PET-OMAD-S (machine-learned potential) run on Hf2Ti3Ge4 (space group P2_1/c, No. 14), (010) slab, slab thickness = 6.8 Å finished: surface energy per unit area = 2.17 J m⁻²
r²SCAN run on ScFe4P2 (space group P4_2/mnm, No. 136), (001) slab, slab thickness = 8.8 Å (remark: doubtful) finished: surface energy per unit area = 1.91 J m⁻²
HSE06 run on HfPd4Zn5 (space group P4/mmm, No. 123), (101) slab, slab thickness = 12.1 Å (remark: doubtful: it includes the strain energy of another functional's geometry) finished: surface energy per unit area = 1.58 J m⁻²
PET-MAD-S 1.6 (machine-learned potential) run on TiW3 (space group R-3m, No. 166), (0001) slab, slab thickness = 3.7 Å finished: surface energy per unit area = 3.40 J m⁻²
HSEsol run on YScPt2 (space group Fm-3m, No. 225), (110) slab, slab thickness = 9.5 Å (remark: doubtful: it includes the strain energy of another functional's geometry) finished: surface energy per unit area = 1.16 J m⁻²
LDA run on Mo2CoB2 (space group Immm, No. 71), (100) slab, slab thickness = 9.4 Å (remark: doubtful: it includes the strain energy of another functional's geometry) finished: surface energy per unit area = 4.50 J m⁻²
r²SCAN run on HfTiSi2O8 (space group Immm, No. 71), (010) slab, slab thickness = 9.4 Å finished: surface energy per unit area = 1.13 J m⁻²
PBEsol run on GaAlP2 (space group R-3m, No. 166), (11-20) slab, slab thickness = 9.6 Å finished: surface energy per unit area = 0.97 J m⁻²
PET-OMat-S (machine-learned potential) run on Ni4Au3 (space group I4/mmm, No. 139), (100) slab, slab thickness = 4.1 Å finished: surface energy per unit area = 1.49 J m⁻²
LDA run on RuZnO4 (space group P2/c, No. 13), (001) slab, slab thickness = 7.5 Å (remark: doubtful: it includes the strain energy of another functional's geometry) finished: surface energy per unit area = 1.46 J m⁻²
PET-OMat-S (machine-learned potential) run on RuNi3Cu2 (space group P3m1, No. 156), (11-20) slab, slab thickness = 5.1 Å finished: surface energy per unit area = 2.16 J m⁻²
rMS-RPBEl run on TiPtNiZn (space group I-4m2, No. 119), (100) slab, slab thickness = 7.6 Å (remark: doubtful: it includes the strain energy of another functional's geometry) finished: surface energy per unit area = 2.09 J m⁻²
BEEF-vdW run on Mg2Ni4C (space group I4_1/amd, No. 141), (001) slab, slab thickness = 16.8 Å (remark: doubtful: it includes the strain energy of another functional's geometry) finished: surface energy per unit area = 1.35 J m⁻²
HSE06 run on Ga2Al3 (space group R-3m, No. 166), (10-11) slab, slab thickness = 7.5 Å (remark: doubtful: it includes the strain energy of another functional's geometry) finished: surface energy per unit area = 0.71 J m⁻²
PBEsol run on TaWSi4 (space group P4/mmm, No. 123), (110) slab, slab thickness = 6.8 Å finished: surface energy per unit area = 2.51 J m⁻²
PBEsol run on zinc-blende aluminium arsenide, (110) slab, slab thickness = 4.0 Å finished: surface energy per unit area = 0.67 J m⁻²